crystal; space group; theory; remark; result
Ni2UP2; P4/nmm, tetragonal; LDA+SOC; -; net spin moment 0.28 μ_B/atom
C6H4ClN3; Fdd2; HSE06+D3(BJ); -; "calculated E_g (direct) 4.352 eV; hole effective mass (harmonic mean over directions) 3.421 mₑ"
CrPd9Au2; I4/mmm; DFT-PBEsol; doubtful; net spin moment 0.24 μ_B/atom
Sn4Hg2La3; C2/m, monoclinic; DFT-PBEsol; -; formation energy -0.69 eV atom⁻¹